First-principles data

We ran PBEsol ΔSCF on r2SCAN geometries on Ga on Hf's site next to Ta on Hf's site in HfZrO4 (Pc) (polar orthorhombic phase, Hf and Zr in alternate (001) planes, charge -2, atom: O with 1 Ta at 1.90 Å, 2 Zr at 2.13 to 2.23 Å and 1 O at 2.43 Å, 1.9 Å from the defect) (remark: such values missed their lab check) and found that its O 1s binding energy shift with respect to the corresponding site in the pristine bulk is -0.72 eV and its ΔEB(O 1s) relative to the perfect-crystal O site average is -0.49 eV.
When an O atom (bonded to C, and to Hf of the surface; accepting an H bond from O) of intact adsorbed hexafluoroacetylacetone (enol) on fluorinated monoclinic HfO₂(001) surface with 7.6 bridging F atoms per nm² (adsorption density 0.95 nm⁻²) is calculated with r2SCAN ΔSCF on r2SCAN+rVV10 geometries (remark: not checked against measurements; one of several forms of this termination; the surface is metastable, as it has a lower form; at best metastable, as a reacted form is lower), the O 1s CLBE shift referenced to the O bonded to C in the free Hhfac molecule is -1.60 eV, the initial-state part of the O 1s shift (relative to O bonded to C in gaseous Hhfac) is -0.45 eV and the ΔEFS, final-state contribution to the O 1s BE shift relative to O bonded to C in gaseous hfacH is -1.15 eV.
We ran PBEsol ΔSCF on r2SCAN geometries on the Hf_In–Mg_In center in bixbyite In₂O₃ (charge 0, on the In site with 6 O at 2.13 to 2.23 Å and the In site with 6 O at 2.18 Å, atom: O with 1 Hf at 2.12 Å, 2 In at 2.13 to 2.21 Å and 1 Mg at 2.20 Å, 2.1 Å from the defect) (remark: such values missed their lab check) and found that its O 1s core-level binding energy shift from the defect-free crystal is -0.08 eV.
We ran HSE06 ΔSCF on an O atom (bonded to 1 P at 1.54 Å and 1 Al at 1.79 Å with an angle of 119°; bonded to the added P; 0.7 Å into the amorphous Al2O3 from the interface) at P on In's site (charge +2; 0.4 Å into the InP from the interface) in a stack of Al2O3 on In-terminated InP(001) (remark: atoms' shifts narrowly missed their lab check; one small model of the interface; includes a wider rearrangement of the stack; atoms move off their sites) and found that its O 1s core-level shift relative to the same atom in the defect-free structure is 2.44 eV.
We ran PBEsol ΔSCF on r2SCAN+rVV10 geometries on an O atom (in C2H3O2; bonded to C, and to Zn of the surface; one of 2 alike) of reacted acetic acid (split into C2H3O2 (on Zn) and H (on O)) on bare w-ZnO(10-10) (adsorption density 0.75 nm⁻²) (remark: not checked against measurements; other products may be lower) and found that its O 1s BE shift (reference: O attached to C in AcOH vapor) is -1.21 eV.
When an O atom (in C3NiO3; bonded to C) of the adsorbed product of the step Ni(CO)4 → Ni(CO)3* + CO* on bare W(110) (coverage 0.88 per nm²) is calculated with RPBE ΔSCF on r2SCAN+rVV10 geometries (remark: not checked against measurements; the product may have lower forms; a charge-transfer final state, so the main line may lie higher), the O 1s binding energy shift relative to O bonded to C in gas-phase Ni(CO)₄ (work function of the adsorbate-free surface added) is -2.79 eV.
When an O atom (in a molecule with no bond to the surface; bonded to H and C; accepting an H bond from O, donating an H bond to O) of intact adsorbed 2,2,6,6-tetramethyl-3,5-heptanedione (enol) on α-Al₂O₃ (0001) (hydroxylated, bridging OH: 15.3 nm⁻²) (adsorption density 0.73 nm⁻²) is calculated with HSE06 ΔSCF on r2SCAN+rVV10 geometries (remark: not checked against measurements), the core-level O 1s binding-energy shift (relative to O bonded to H and C in gaseous Hthd) is -0.21 eV.
We ran HSE06 ΔSCF on an O atom (bonded to 1 Si at 1.61 Å and 1 Hf at 2.00 Å with an angle of 130°; 4.9 Å from the defect's centre; 0.8 Å into the amorphous SiO2 from the interface) at an O vacancy with added 2 H (charge +2; 0.1 Å into the monoclinic HfO2 from the interface) in a stack of monoclinic HfO2(001) on amorphous SiO2 (remark: atoms' shifts narrowly missed their lab check; one small model of the interface) and found that its O 1s core-level shift relative to the same atom in the defect-free structure is 0.49 eV.
When an O atom (in C6H17HfN2O; bonded to H and Hf) of the adsorbed product of the step O-Hf(NEtMe)3* + H2O → O-Hf(NEtMe)2(OH)* + HNEtMe (earlier: Hf(NEtMe)4 binds at O-H and loses NEtMe as HNEtMe) on amorphous InGaZnO4 with 6.9 OH per nm² (coverage 0.86 per nm²) is calculated with r2SCAN ΔSCF on r2SCAN+rVV10 geometries (remark: not checked against measurements; one small patch, and a learned potential made the glass; the surface is metastable, as it has a lower form; the product may have lower forms), the O 1s core-level shift with respect to O bound to 2 H atoms in gaseous H₂O is -3.99 eV, the initial-state part of BE(O 1s) − BE(1s of O bonded to 2 H in H₂O gas) is -0.94 eV and the final-state effect on the O 1s core-electron binding energy shift from O bonded to 2 H in gaseous H₂O is -3.05 eV.
When an O atom (neighbours Ga at 1.95 Å (which has 3 O), Zn at 1.96 Å (4 O), Ga at 1.96 Å (5 O), Zn at 2.07 Å (4 O); 3.03 Å from the defect) at an O vacancy with one H 2.8 Å away (charge -1; as H on metal; the missing O was bonded to 1 Ga and 2 Zn; the metals nearest to the vacant site are Zn at 1.5 Å, Ga at 1.6 Å, Zn at 1.9 Å, Zn at 3.2 Å and Zn at 3.5 Å) in amorphous ternary oxide containing gallium and zinc in a mole ratio of 1 to 5 is calculated with LAK ΔSCF on r2SCAN geometries (remark: not checked against measurements; a learned potential made the glass; metals trap two of the electrons, and in HSE06 such forms are almost never as stable as charge +1; without the cell's charged background, about 0.2 eV higher per unit of positive charge), the EB(O 1s) − ⟨EB(O 1s, defect-free film)⟩ is 0.40 eV.
When the O atom (of those within 4 Å) whose 1s level changes most at an O vacancy holding one H (charge -1; with two electrons trapped on metals) in amorphous ternary oxide containing indium and zinc in a mole ratio of 1 to 2 is calculated with r2SCAN ΔSCF (remark: not checked against measurements; a learned potential made the glass; without the cell's charged background, about 0.2 eV higher per unit of positive charge; most sites may ionize in a larger cell; some sites include a lasting rearrangement of the glass; most sites are probably less stable than at charge +1), the O 1s BE shift vs. the defect-free film's O mean (average of 24 sites) is -0.21 eV, the lowest of 24 site-resolved oxygen 1s binding-energy shifts, with the oxygen mean in the defect-free film taken as zero is -1.01 eV, the ΔBE(O 1s) relative to the O mean in the defect-free film (max of 24 sites) is 0.43 eV, the ΔBE(O 1s) vs. the defect-free film's O mean, avg. of the 3 sites bonded to 2 In + 1 Zn is -0.71 eV, the ΔBE(O 1s) vs. the defect-free film's O mean, avg. of the 7 sites bonded to 2 In + 2 Zn is 0.06 eV and the ΔBE(O 1s) vs. the defect-free film's O mean, avg. of the 6 sites bonded to 1 In + 3 Zn is -0.13 eV.
We ran r2SCAN ΔSCF on HSE06 geometries on an O atom (bonded to 2 Al at 1.93 to 1.98 Å, 1 Zn at 1.98 Å and 1 In at 2.18 Å; 3.0 Å from the defect's centre; 0.5 Å into the amorphous In3GaZn2O8 from the interface) at an In vacancy with added H (charge -2; 2.3 Å into the amorphous In3GaZn2O8 from the interface) in a stack of amorphous In₃GaZn₂O₈ with an amorphous Al₂O₃ overlayer (remark: atoms' shifts narrowly missed their lab check; one small model of the interface; includes a wider rearrangement of the stack; atoms move off their sites) and found that its ΔEB(O 1s) referenced to the average line position inside the a-In₃GaZn₂O₈ layer without the defect is -0.55 eV.
When an O atom (in a molecule with no bond to the surface; bonded to C; accepting 2 H bonds from O) of intact adsorbed 2,2,6,6-tetramethyl-3,5-heptanedione (enol) on α-cristobalite SiO2(101) with 2.4 OSiMe3 and 2.4 OH per nm² (coverage 0.61 per nm²) is calculated with HSE06 ΔSCF on r2SCAN+rVV10 geometries (remark: not checked against measurements; one of several forms of this termination), the core-level O 1s binding-energy shift (relative to O bonded to C in gaseous Hthd) is 0.00 eV.
When an O atom (bonded to C and Sn, and to 2 Cu of the surface) of intact adsorbed Sn(OMe)4 on pristine copper (111) substrate (adsorption density 1.14 nm⁻²) is calculated with PBEsol ΔSCF on r2SCAN+rVV10 geometries (remark: not checked against measurements; partly dissociated, with a bond stretched by over 18%), the core-level O 1s binding-energy shift (relative to O bonded to C and Sn in gaseous Sn(OMe)4, after adding the adsorbate-free surface's work function) is -1.81 eV.
We ran PBEsol ΔSCF on HSE06 geometries on an O atom (bonded to 4 Hf at 2.09 to 2.26 Å; 2.5 Å from the defect's centre; 3.9 Å into the amorphous HfO2 from the interface) at an O vacancy (charge 0; 5.3 Å into the amorphous HfO2 from the interface) in a stack of Si(001)–HfO₂ interface (remark: atoms' shifts narrowly missed their lab check; one small model of the interface) and found that its O 1s core-level shift relative to the same atom in the defect-free structure is 0.08 eV, its initial-state contribution to the O 1s core-level shift relative to the same atom without the defect is 0.21 eV and its screening part of the defect-induced O 1s core-level shift (same atom, with vs. without the defect) is -0.13 eV.
When an O atom (neighbours In at 1.99 Å (which has 4 O), In at 2.02 Å (5 O), Ga at 2.05 Å (5 O); 2.85 Å from the defect) at an O vacancy (charge +2; the missing O was bonded to 1 In and 2 Ga; nearest metals Ga at 2.4 Å, In at 2.5 Å, Ga at 2.5 Å, In at 3.1 Å and Ga at 3.6 Å) in amorphous In-Ga oxide (In:Ga = 1:2) is calculated with r2SCAN ΔSCF (remark: not checked against measurements; a learned potential made the glass; includes a lasting rearrangement of the glass; without the cell's charged background, about 0.2 eV higher per unit of positive charge), the EB(O 1s) − ⟨EB(O 1s, defect-free film)⟩ is -0.32 eV.